Task: estimate the DFT-r2SCAN result for HfGeS (P4/nmm).
Answer: average DOS within approximately ±0.2 eV of the Fermi level 0.156 states/eV per atom, direction-averaged ωp 2.971 eV, in-plane Drude plasma frequency 3.559 eV, free-carrier plasma energy in the c direction 1.076 eV, orientation-averaged ρλ product 40.83 10⁻¹⁶ Ω m² and in-plane ρλ product 29.25 10⁻¹⁶ Ω m²

Q: What does optPBE-vdW give for Hf3Se (Cmcm) (keeping the Ti3Se lattice)?
A: The average DOS within approximately ±0.2 eV of the Fermi level is 0.436 states/eV per atom.

Task: estimate the DFT-HSE06 result for AgCu2Sn (I-4m2) (keeping the AgCu2Al lattice).
Answer: average DOS within approximately ±0.2 eV of the Fermi level 0.175 states/eV per atom and ⟨vF⟩ 13.63 10⁵ m/s

Q: What does TM give for AgGa3 (P4/mmm)?
A: The average DOS within approximately ±0.2 eV of the Fermi level is 0.386 states/eV per atom and the ⟨vF⟩ is 12.48 10⁵ m/s.

Task: estimate the vdW-DF-cx result for SrMgAl4 (P6/mmm) ([11-20] axis strained by +2%, remaining dimensions unchanged).
Answer: average DOS within approximately ±0.2 eV of the Fermi level 0.508 states/eV per atom

Q: What does DFT-HSE06 give for Hg3SnSeTe3 (P4/mmm) (keeping the Pb3SnSeTe3 lattice)?
A: The average DOS within approximately ±0.2 eV of the Fermi level is 0.384 states/eV per atom.

Task: estimate the DFT-PBEsol result for TaNiSi4 (R-3m).
Answer: average DOS within approximately ±0.2 eV of the Fermi level 0.441 states/eV per atom, arithmetic mean of the Voigt and Reuss shear moduli 73.40 GPa, isotropic Young's modulus in the Voigt–Reuss–Hill (VRH) scheme 191.2 GPa, elastic stiffness constant C11 226.8 GPa, elastic stiffness constant C12 128.0 GPa and elastic stiffness constant C13 105.1 GPa

Q: What does AM05 give for Ge2Si3 (P63/mmc)?
A: The average DOS within approximately ±0.2 eV of the Fermi level is 0.350 states/eV per atom.

Q: What does DFT-PBEsol give for Ag3Al (Pmm2) (keeping the Ag3In lattice) (remark: doubtful: the k-mesh, or the interpolation on it, may be too coarse)?
A: The average DOS within approximately ±0.2 eV of the Fermi level is 0.310 states/eV per atom.

Task: estimate the r²SCAN+SOC result for HfAuCu4 (F-43m) (+2% biaxial strain in the (001) plane).
Answer: average DOS within approximately ±0.2 eV of the Fermi level 0.503 states/eV per atom, strain energy 8.992 meV per atom and average in-plane stress (σxx + σyy)/2 (tensile > 0) 5.106 GPa

Task: estimate the DFT-HSE06 result for Sc2CH2 (P-3m1) (+0.5% isotropic strain within the (0001) plane).
Answer: average DOS within approximately ±0.2 eV of the Fermi level 0.083 states/eV per atom, strain energy 0.502 meV per atom and average in-plane stress (σxx + σyy)/2 (tensile > 0) 1.478 GPa

Q: What does LDA+U give for LaNiO2 (P4/mmm) (-2.4% (001) biaxial strain, out-of-plane dimension fixed)?
A: The average DOS within approximately ±0.2 eV of the Fermi level is 0.121 states/eV per atom, the spin polarization near the Fermi level is 35.49 % and the max. atomic spin moment ms is 0.834 μB.